Within rev-vdW-DF2, CH3I adsorbed on Al/Rh-terminated RhAl(110) is found to have a ΔE_ZPE,ads of 0.02 eV, a net Bader charge of the adsorbate of 0.12 e, a ΔΦ_ads at an area of 1.01 nm² per adsorbate of -0.81 eV and a maximum harmonic vibrational wavenumber of the adsorbate of 3099 cm^-1. Al at the Σ5 (001) twist boundary in face-centred cubic Ir (one solute per 0.74 nm² of boundary area) was studied in r2SCAN (remark: only its sign was checked against measurements), where its Rice-Wang ΔW_sep per solute, most favorable free-surface site on either side of the fracture (< 0 embrittling) equals -0.37 eV and its work of separation with solute minus that without, per area (solute at the most stable site of either fracture surface) equals -0.08 J/m².